G0W0@r2SCAN (with r2SCAN's spin-orbit coupling added) run on ZnBeO2 [Pmc21] finished: calculated least direct gap by G0W0 with spin-orbit coupling = 5.29 eV, calculated excess of the least direct gap over the band gap by G0W0 with spin-orbit coupling = 0.00 eV
G0W0@r2SCAN (with r2SCAN's spin-orbit coupling added) run on zinc blende MgTe finished: calculated least direct gap by G0W0 with spin-orbit coupling = 3.86 eV, calculated excess of the least direct gap over the band gap by G0W0 with spin-orbit coupling = 0.00 eV
G0W0@r2SCAN (with r2SCAN's spin-orbit coupling added) run on aluminum tin telluride (Al2SnTe) [I-42d] finished: calculated least direct gap by G0W0 with spin-orbit coupling = 1.71 eV, calculated excess of the least direct gap over the band gap by G0W0 with spin-orbit coupling = 0.05 eV
G0W0@r2SCAN (with r2SCAN's spin-orbit coupling added) run on LiCa3AlAs2S2 [P2/m] finished: calculated least direct gap by G0W0 with spin-orbit coupling = 2.31 eV, calculated excess of the least direct gap over the band gap by G0W0 with spin-orbit coupling = 0.04 eV